compound & space group & theory & total energy with respect to the F222 structure [meV atom⁻¹] \\
\hline
ordered Sn$_{0.5}$Ge$_{0.5}$ & P6$_{3}$/mmc, no. 194 & SevenNet-l3i5 (machine-learned potential) & 46.22 \\